DFT results

trigonal TlCdO2Cl [P-3m1]; rev-vdW-DF2; magnetic moment per atom: 0.00 μB per atom
Y3Ir2 [R-3]; r2SCAN; magnetic moment per atom: 0.00 μB per atom
cubic Pd2HgIn [Pm-3m]; r2SCAN; magnetic moment per atom: 0.00 μB per atom
orthorhombic NiB3P5 [Pmma]; PBE; magnetic moment per atom: 0.00 μB per atom
triclinic AgB3S5 [P1]; r²SCANh; magnetic moment per atom: 0.00 μB per atom
Mg5ZnAs4 [P3m1]; r²SCAN+rVV10; magnetic moment per atom: 0.00 μB per atom
hexagonal BaSb [P63/mmc]; r²SCAN+rVV10; magnetic moment per atom: 0.00 μB per atom
cubic CsSnI3 [Pm-3m]; r²SCAN+rVV10; magnetic moment per atom: 0.00 μB per atom
monoclinic BaBe2(BO3)2 [C2]; r2SCAN; magnetic moment per atom: 0.00 μB per atom
hexagonal LuIr3Be2 [P6/mmm]; r2SCAN; magnetic moment per atom: 0.00 μB per atom
monoclinic NaFe2F6 [P2]; r²SCAN+U (remark: the magnetic order is undecided); magnetic moment per atom: 0.11 μB per atom
tetragonal SrRu2P2 [I4/mmm]; r2SCAN; magnetic moment per atom: 0.00 μB per atom